Calculated properties

compound	symmetry	case	functional	remark	result
amorphous InGaZnO4 (a-InGaZnO4)	-	Zn atom (bonded to 4 O; 3.91 Å from the defect) at interstitial H (charge -1; as H on metal; nearest metals Zn at 1.6 Å, In at 1.9 Å, Zn at 2.6 Å, Ga at 3.0 Å and In at 3.3 Å)	DFT-r2SCAN	such values missed their lab check; a learned potential made the glass; usually not the lowest form at this charge; the sign means little, as η is near 1	QCC C_Q for Zn-67 -17.2 MHz; electric field gradient asymmetry parameter 0.98
alpha-quartz SiO2	P3221	As on Si's site next to Mg on Si's site, charge 0, spin 1/2, about C1 symmetry	r²SCAN on HSE06 geometries	HSE06, which gave the structure, may spread the hole too far	total net spin on arsenic atoms 0.00 electrons; total net spin on magnesium atoms -0.01 electrons; total net spin on oxygen atoms 1.01 electrons; total net spin on silicon atoms 0.00 electrons